Simulation summary

Within RPBE//rev-vdW-DF2, the CHCHCHCH(C)O + O → CHCCHCH(C)O + OH reaction with all species adsorbed on Mo(111) is found to have an energy barrier measured from the isolated adsorbed reactants of 1.67 eV.
Within r2SCAN+rVV10//rev-vdW-DF2, the reaction CH3CO* + O* → CH2CO* + OH* on Ru(0001) (remark: the same calculation in rev-vdW-DF2 missed its lab check; the barrier may be too low, as DFT didn't follow the whole path) is found to have an energy barrier measured from the isolated adsorbed reactants of 1.54 eV.